Computed values

crystal & symmetry & case & functional & remark & result \\
\hline
R-type (parallel) bilayer GaS with the stacking sequence AbbA BccB & - & stacking sequence read from the bottom up, capital letters denote anions & HSE06 on r2SCAN+rVV10 geometries & not checked against measurements & ΔV (electrostatic potential averaged over atomic sites, top layer − bottom layer) -7.1 mV \\
α-cristobalite SiO$_2$(101) at a single-silanol coverage of 4.9 groups/nm² & - & etch step (*O)3SiCl + HF(g) + H2O(g) → (*O)2SiClF + *OH + H2O(g) (HF breaking the Si-O back bond, with H2O as the proton's relay), 1.63 nm² slab model & transition-state theory on HSE06-D3(BJ)//r2SCAN+rVV10 with a CCSD(T) cluster correction & r2SCAN+rVV10 missed its lab check on barriers; a higher saddle may lie on the way; a lower path may exist & log10(k/s⁻¹) for barrier crossing from the adsorbed state at 25 °C -17.8; log10(k/s⁻¹) for barrier crossing from the adsorbed state at 250 °C -5.1; log10(k/s⁻¹) for barrier crossing from the adsorbed state at 600 °C 1.6 \\
TaSi$_2$ & #180 & cobalt diffusion via vacancies, Ta-site substitutional–vacancy pair, vacancy also on the Ta site & PBEsol on r2SCAN geometries & not checked against measurements; an upper bound; a lower path may be missing; activation energies built on it missed their lab check & migration energy along [001] 5.28 eV; upper bound on the 3D migration barrier 5.50 eV; highest saddle-point energy for solute jumps, relative to the most stable solute–vacancy pair 3.10 eV \\
Si & - & arsenic substitutional, charge state +1, free-carrier scattering neglected, defect concentration 1 × 10²⁰ cm⁻³ & HSE06 (partly with r2SCAN force constants) + T-matrix and Boltzmann transport & the same calculation in r2SCAN missed its lab check on dopants that give free carriers & ⟨τ$_{ph}$-def⁻¹⟩ at 1 THz (mass difference only) 0.079 ns⁻¹; ⟨τ$_{ph}$-def⁻¹⟩ at 1.5 THz (mass difference only) 0.48 ns⁻¹; ⟨τ$_{ph}$-def⁻¹⟩ at 2 THz (mass difference only) 2.0 ns⁻¹; ⟨τ$_{ph}$-def⁻¹⟩ at 3 THz (mass difference only) 42 ns⁻¹; ⟨τ$_{ph}$-def⁻¹⟩ at 4 THz (mass difference only) 83 ns⁻¹; ⟨τ$_{ph}$-def⁻¹⟩ at 6 THz (mass difference only) 40 ns⁻¹ \\
B-doped wurtzite AlN with B on 4.17% of cation sites & - & (0001) film, +2% biaxial strain, Al$_{46}$B$_2$N$_{48}$ SQS cell, homogeneous polarization switching via the h-BN-like structure & GGA-PBEsol & the same calculation in r2SCAN+rVV10 missed its lab check; real films switch at far lower fields & ideal coercive field from the steepest point of the switching energy profile, forward 27.3 MV/cm; intrinsic coercive field from the maximum slope of the switching path, backward 27.1 MV/cm \\
hydroxylated ($\bar{1}$11) surface of monoclinic HfO$_2$ with 2.3 terminal and 2.3 bridging OH groups per nm² & - & O atom (bonded to C, and to Hf of the surface) of intact adsorbed tBuCOOH, at a coverage of 0.76/nm² & PBEsol ΔSCF on r2SCAN+rVV10 geometries & not checked against measurements; at best metastable, as a reacted form is lower & core-level O 1s binding-energy shift (relative to O bonded to C in gaseous tBuCOOH) -0.62 eV \\
CoSi$_2$ & #225 & cubic fluorite phase, isotropic in-plane tensile strain in (111), stress-free along the normal & r²SCAN & - & effective elastic constant of the slowest sound wave at a biaxial strain of 4% 26.3 GPa \\
CoWP & #62 & structure optimized with r2SCAN, axes chosen so that c > a > b & r2SCAN + Boltzmann transport with a constant mean free path & not checked against measurements & orbital magnetoresistance with the field perpendicular to the current (three-axis average, field × mean free path = 100 T nm) 2.1 %; orbital magnetoresistance with the field perpendicular to the current (three-axis average, field × mean free path = 1000 T nm) 49 %; ordinary (orbital) longitudinal magnetoresistance averaged over three axes at a field–mean-free-path product of 100 T nm 0.86 %; ordinary (orbital) longitudinal magnetoresistance averaged over three axes at a field–mean-free-path product of 1000 T nm 16 % \\
ordered Sc$_{0.125}$Al$_{0.875}$N & #8 & phosphorus at the aluminum position, ordered alloy, Wyckoff position 2a, coordinated by 4 N at an average distance of 1.91 Å & r²SCAN & - & nearest-neighbour P–N distance, charge state 0 1.73 Å; off-centre displacement of the P atom at charge 0 0.19 Å; nearest-neighbour P–N distance, charge state -1 1.70 Å; off-centre displacement of the P atom at charge -1 0.60 Å; nearest-neighbour P–N distance, charge state -2 1.75 Å; off-centre displacement of the P atom at charge -2 0.77 Å \\
low-density a-InGaZnO$_4$ model with ρ = 4.75 g·cm⁻³ & - & O atom (neighbours Zn at 1.87 Å (which has 3 O), Zn at 1.95 Å (4 O), Ga at 2.04 Å (3 O); 2.96 Å from the defect) at an O vacancy (charge 0; the missing O was bonded to 1 In and 2 Ga; nearest metals Ga at 1.5 Å, In at 1.9 Å, Ga at 2.7 Å, Zn at 3.2 Å and Zn at 3.3 Å), broadened by 1 eV, energy scale aligned to the experimental peak of ZnO & r2SCAN with a full core hole & such values missed their lab check; a learned potential made the glass & oxygen K-edge photoabsorption onset (defined by σ reaching 0.25 Mb) 531.61 eV; center of mass of the O K-edge XAS spectrum between 528 and 548 eV 538.41 eV; O K-edge NEXAFS peak position (1st of 3) 533.0 eV; O K-edge absorption peak energy (2nd of 3 peaks) 536.6 eV; photon energy at the 3rd of 3 O K-edge absorption maxima 539.0 eV \\
a-HfO$_2$/a-In$_3$GaZn$_2$O$_8$ interface with a nearby oxygen vacancy & - & site with 1 Ga, 1 In and 1 Zn neighbors in amorphous In$_3$GaZn$_2$O$_8$, 6.6 Å away from interface 2 & HSE & one site in one model; a metastable level; the defect moves or rebonds away from this site; a nearby site is lower; a lower state of another sort isn't counted; this method missed its lab check & ε(+1/0) − E$_{VBM}$, a-In$_3$GaZn$_2$O$_8$ 1.12 eV; energy from the +1/0 transition level up to the amorphous In$_3$GaZn$_2$O$_8$ CBM 1.15 eV; ε(+1/0) − E$_{VBM}$, a-HfO$_2$ 1.34 eV; energy from the +1/0 transition level up to the amorphous HfO$_2$ CBM 4.21 eV \\
gaseous TeHCl & - & name: chlorohydridotellurium & r2SCAN-D4//ωB97X-D3(BJ) & this method's mean absolute error is over its lab check's limit & adiabatic electron affinity EA_ad 1.84 eV \\
isolated neutral Cl–Ag diatomic system & - & most stable electronic state found & scalar-relativistic r2SCAN & - & energy separation of the two lowest-lying electronic configurations found at an internuclear distance of 0.25 Å 0.52 eV; energy separation of the two lowest-lying electronic configurations found at an internuclear distance of 0.3 Å 0.44 eV; energy separation of the two lowest-lying electronic configurations found at an internuclear distance of 0.4 Å 0.21 eV \\
HfZrO4 & Pc & Si on Hf's site, an ordered alloy, in its lowest form at each charge & DD-r2SCAN & not checked against measurements & relaxation volume ΔV$_{rel}$ of the 0 charge state 6.5 Å³; biaxial strain coefficient of the formation energy, (001) plane, tensile strain positive, charge state q = 0 -133 meV/%; strain derivative of the defect formation energy under uniaxial tension along [100], charge state 0 -65 meV/% \\
GaP & - & native gallium interstitial, charge 0, spin 1/2, about Cs symmetry, nucleus: P with 4 Ga at 2.30 to 2.38 Å, 2.3 Å from the atom with the most spin & PBEsol on HSE06 geometries & this charge is never the stable one; the state is in doubt & local spin population from Voronoi analysis 0.059 electrons \\
clean AlN(10-10) & - & band of the bend of NH bonded to three Al (2 modes per cell) at the reacting site after the step N2H4(g) → N2H3* + H* (at two bonded surface atoms (bare Al and bare N)), 1.2 nm² cell & r2SCAN+rVV10 & the product may have lower forms & intensity-weighted band center in the harmonic approximation 887 cm^-1; harmonic freq. (deuterated, H → D) 725 cm^-1 \\